DFT results

oxygen interstitial close to the amorphous Al2O3/amorphous InGaZnO4 interface, 1.5 Å into the amorphous InGaZnO4 from interface 2, bonded to 1 In + 2 O at charge +2, bonded to 1 Al + 1 Ga + 1 In + 1 Zn at charge -2 / DFT-HSE06 (remark: one site in one model; a metastable level; this method missed its lab check; includes rebonding) / unrelaxed trap level (+1 → 0, initial-state geometry) above the valence band top of amorphous InGaZnO4: 3.29 eV / reorganization energy in the final charge state, q = +1 → 0: 1.68 eV / unrelaxed trap level (0 → +1, initial-state geometry) above the valence band top of amorphous InGaZnO4: 0.23 eV / reorganization energy in the final charge state, q = 0 → +1: 1.37 eV / total mass-weighted displacement, +1/0: 8.4 amu^½ Å
N on O's site near the interface of amorphous SiO2 on amorphous InGaZnO4, 0.3 Å into the amorphous SiO2 from interface 1, at a site bonded to 1 In + 1 Si + 1 Zn / DFT-HSE06 (remark: one site in one model; a metastable level; a nearby site is lower; a lower state of another sort isn't counted; includes a wider rearrangement of the stack; not converged with the cell's size; an unsure charge correction; its depth differs with its charge; this method missed its lab check; includes rebonding) / unrelaxed trap level (+4 → +5, initial-state geometry) above the valence band top of amorphous InGaZnO4: 0.19 eV / reorganization energy in the final charge state, q = +4 → +5: 2.10 eV / total mass-weighted displacement, +5/+4: 7.1 amu^½ Å